Calculated properties

Compound	Symmetry	System	Theory	Remark	Result	observed
CoNi2Pd	P4/mmm	+1% biaxial strain in the (001) plane	DFT-PBEsol	-	strain normal to the (001) plane -1.305 %	-
CaCuCl4	I4/mcm	-	optPBE-vdW	-	net magnetic moment 0.16 μB per atom	-
cubic TlIrNbLi	F-43m	-	vdW-DF-C09	-	volume 16.1 Å³ per atom	-
monoclinic Au5Pd	C2/m	-	DFT-r2SCAN	-	density 17.65 g/cm³; mean distance to the nearest neighbour 2.854 Å; lattice constant a 9.525 Å; lattice constant b 2.972 Å; lattice constant c 7.990 Å; β of the conventional cell 114.8 °	-
Ru2PtNiAl4	P4mm	on the lattice of Ru2CoNiAl4	DFT-r2SCAN	-	bulk modulus 257 GPa	-
cubic GaV3C	Pm-3m	lattice parameters set to Ti3GaC values	PET-OMat-S (machine-learned potential)	-	bulk modulus 124 GPa	-
orthorhombic AgCuC4N6	Amm2	under biaxial strain of +2% in the (001) plane	r2SCAN0	-	calculated smallest direct gap 4.703 eV	-
hexagonal Ni7Nb	P-6m2	-	DFT-PBEsol	-	density 9.382 g/cm³; mean distance to the nearest neighbour 2.469 Å; lattice constant a 5.032 Å; lattice constant c 4.066 Å; mean distance from the Nb site to its 12 nearest neighbours 2.522 Å	-
monoclinic Al2Ga4P3As3	Pm	+2.4% [100] uniaxial strain	PET-OMat-S (machine-learned potential)	-	energy relative to the unstrained cell 4.445 meV/atom; uniaxial stress, positive in tension 2.653 GPa	-
monoclinic FeY2C2	C2/m	-	MS-PBEl	doubtful: the cells may be in different spin or electronic states, so their differences needn't come from the stated change	net magnetic moment 0.22 μB per atom	-
Nb4W2CoNi	R-3m	-	MACE-MPA-0 (machine-learned potential)	-	volume 15.9 Å³ per atom	-
monoclinic ordered BCl0.5Br2.5	Pm	-	rev-vdW-DF2	-	formation energy -0.77 eV per atom	-
tetragonal AlCrF6	P4/mmm	120° spiral magnetic order	DFT-HSE06	-	largest spin moment on one atom 2.377 μB; energy relative to the parallel start -18.39 meV per Cr atom	-
CoCu	P4/nmm	at 10 GPa	PBEsol+SOC	-	net magnetic moment 0.74 μB per atom	-
monoclinic Zn2Ba2Ge	C2/c	-	r2SCAN+SOC	doubtful: it includes the strain energy of another functional's geometry	formation energy -0.31 eV per atom	-
cubic ordered Nb3Al0.5Ga0.5	Pm-3	-	mBEEF	-	volume 16.9 Å³ per atom	-
orthorhombic yttrium nickelate perovskite	-	-	BEEF-vdW	-	density of states within about 0.4 eV of the Fermi level 0.262 states/eV per atom; spin polarisation near the Fermi level 7.40 %; largest spin moment on one atom 0.696 μB	YNiO3 (phase not stated): ordered moment 1.4 μB (for Ni, Ni2+ site, expanded octahedra, neutron diffraction)
tetragonal Al3Ni2Cr	P4/mmm	under biaxial strain of +2% in the (001) plane	DFT-r2SCAN	not the ground state	density of states within about 0.4 eV of the Fermi level 0.443 states/eV per atom; largest spin moment on one atom 2.660 μB; energy relative to the unstrained cell 4.229 meV/atom; mean in-plane stress, positive in tension 2.626 GPa	-
tetragonal PtCs2Cl4IBr	I4mm	-	DFT-r2SCAN	-	mean electron effective mass 0.57 electron masses	-
orthorhombic MnCa2Se3	Cmcm	nonmagnetic calculation	DFT (LDA)	doubtful: it includes the strain energy of another functional's geometry	energy relative to the ferromagnetic start 635.4 meV per Mn atom	-
CrNi6Sb	P4/mmm	-1.6% uniaxial strain along [110]	DFT-r2SCAN	-	density of states within about 0.2 eV of the Fermi level 0.872 states/eV per atom; spin polarisation near the Fermi level 36.80 %; largest spin moment on one atom 2.570 μB	-
tetragonal Ga4Pb4GeS12	P-42_1c	under biaxial strain of +1.2% in the (001) plane	DFT-HSE06	without LO-TO splitting	highest zone-center phonon frequency 404 cm⁻¹	-
hexagonal Au3AgNi8	P-6m2	-	PBEsol+DMFT	-	calculated band gap 0.00 eV	-
tetragonal Rb2TeCl4Br2	I4/mmm	+1.6% [110] uniaxial strain	DFT-HSE06	-	mean electron effective mass 0.56 electron masses	-
tetragonal Al5Cu4Mn	P4/mmm	-	DFT (LDA)	-	volume 12.4 Å³ per atom	-
monoclinic Pb2Sr3Ba3SbGe3	C2	-	r2SCAN+SOC	-	calculated band gap 0.00 eV	-
orthorhombic ordered IrRh2Al1.5Ga1.5	Pmmm	+0.8% [100] uniaxial strain	HSE12	-	volume 13.3 Å³ per atom	-
MgCu2ZnO4	C2	-	DFT-r2SCAN	-	density 5.361 g/cm³; mean distance to the nearest neighbour 1.967 Å; lattice constant a 7.431 Å; lattice constant b 11.42 Å; lattice constant c 5.532 Å; β of the conventional cell 132.2 °	-
Na2AlH5	P4/mmm	+3.6% biaxial strain in the (110) plane, other dimensions held	r2SCAN+rVV10	-	onset of strong absorption (10 per μm) 5.057 eV; reflectance at 589 nm 7.662 %; refractive index at 589 nm 1.766; extinction coefficient at 589 nm 0.000; refractive index at 193 nm 2.489; extinction coefficient at 193 nm 0.932	-
trigonal La2S2Te	P-3m1	-	DFT-r2SCAN	-	bulk modulus 57 GPa	-
PtAg3	Pm-3m	-	r2SCAN-L	-	volume 17.1 Å³ per atom	-
monoclinic CdCr2C	Cm	120° spiral magnetic order	DFT (LDA)	doubtful	largest spin moment on one atom 0.001 μB; energy relative to the parallel start -0.001 meV per Cr atom	-